{"formula": "MgY2Au", "case": "film, in (110) orientation,, thickness: approx. 8 Å", "xc": "vdW-DF-cx", "DOS within ~0.2 eV of EF [states/eV per atom]": 1.069}
{"formula": "La2IrRhAu", "sg": "Pm", "xc": "r2SCAN", "average volume per atom [Å³ per atom]": 23.3}